Simulation summary

According to HSE12, tetragonal Cu-In-Sn compound CuInSn(101) [P4_2/mmc, tetragonal] (10.9 Å film) (remark: doubtful: it includes the strain energy of another functional's geometry) has a surface energy of 0.62 J/m². At the PBEsol level, trigonal ScPbIO6(11-20) [P312, trigonal] (8.1 Å film) shows a surface energy of 0.99 J/m². At the PET-MAD-S 1.6 (machine-learned potential) level, trigonal Mg-Pd-Cu compound Mg6Pd2Cu(11-20) [P-3m1, trigonal] (9.1 Å film) shows a surface energy of 0.92 J/m². According to r2SCAN, the (010) surface of In2AlF6 [C2/m] (14.5 Å film) has a surface energy of 0.27 J/m². According to PET-MAD-S 1.6 (machine-learned potential), tetragonal Zn2GaPN4(100) [I-4, tetragonal] (4.5 Å film) has a surface energy of 2.46 J/m². According to r2SCAN, orthorhombic zirconium manganese phosphide ZrMnP(010) [Pnma, orthorhombic] (3.6 Å film) (remark: doubtful) has a surface energy of 2.01 J/m². At the optB88-vdW level, monoclinic strontium lutetium bismuth oxide Sr2LuBiO6(010) [P2_1/c, monoclinic] (11.9 Å film) (remark: doubtful: it includes the strain energy of another functional's geometry) shows a surface energy of 1.40 J/m². At the HISS level, the (100) surface of NbCuAl [I4mm] (7.2 Å film) (remark: doubtful: it includes the strain energy of another functional's geometry) shows a surface energy of 2.48 J/m². At the PBEsol level, tetragonal Sr-Y-Rh compound SrY4Rh5(110) [P4/mmm, tetragonal] (9.6 Å film) shows a surface energy of 1.29 J/m². According to EAM (force field), tetragonal Ta-Mo compound Ta5Mo2(100) [I4/mmm, tetragonal] (8.1 Å film) has a surface energy of 2.44 J/m². According to HSE06, monoclinic strontium lanthanum copper selenide SrLaCuSe3(010) [P2_1/m, monoclinic] (6.2 Å film) has a surface energy of 0.74 J/m². At the HSE06 level, monoclinic Ti-Ru-Al compound Ti2Ru5Al3(110) [P2/m, monoclinic] (5.5 Å film) (remark: doubtful: it includes the strain energy of another functional's geometry) shows a surface energy of 3.01 J/m². According to r²SCAN+D3(BJ), hexagonal Cu-Al compound Cu11Al(10-10) [P-62m, hexagonal] (7.6 Å film) has a surface energy of 2.39 J/m². According to PBEsol, tetragonal Co-Pt compound Co5Pt4(100) [I4/mmm, tetragonal] (7.8 Å film) has a surface energy of 2.54 J/m². At the WC level, monoclinic Mg-Cu-In compound Mg4CuIn(001) [C2/c, monoclinic] (9.9 Å film) (remark: doubtful: it includes the strain energy of another functional's geometry) shows a surface energy of 1.00 J/m². At the LDA level, the (100) surface of Ta4W [I4/m] (7.3 Å film) (remark: doubtful: it includes the strain energy of another functional's geometry) shows a surface energy of 3.46 J/m². According to PBEsol, rhombohedral potassium thallium chloride KTlCl2(11-20) [R3m, rhombohedral] (8.7 Å film) has a surface energy of 0.18 J/m². According to HSE06, cubic iridium silicide Ir2Si(110) [Fm-3m, cubic] (11.9 Å film) (remark: doubtful: it includes the strain energy of another functional's geometry) has a surface energy of 2.23 J/m². According to r2SCAN, tetragonal La3Ni2N3P2(100) [I4/mmm, tetragonal] (5.7 Å film) has a surface energy of 1.57 J/m². At the LDA level, the (010) surface of WAs2 [C2/m] (9.9 Å film) (remark: doubtful: it includes the strain energy of another functional's geometry) shows a surface energy of 1.73 J/m². At the HSE06 level, hexagonal Pt-Sn compound Pt3Sn(0001) [P6_3/mmc, hexagonal] (9.2 Å film) (remark: doubtful: it includes the strain energy of another functional's geometry) shows a surface energy of 1.25 J/m². According to HSE06, trigonal cesium lead bismuth chloride CsPbBiCl6(11-20) [P312, trigonal] (14.6 Å film) has a surface energy of 0.14 J/m². According to HSE06, monoclinic Pd-Au-Bi compound PdAuBi4(010) [P2_1/c, monoclinic] (13.6 Å film) (remark: doubtful: it includes the strain energy of another functional's geometry) has a surface energy of 0.32 J/m². At the r²SCAN+D3(BJ) level, orthorhombic Ga5N2P3(100) [Imm2, orthorhombic] (5.4 Å film) shows a surface energy of 1.13 J/m².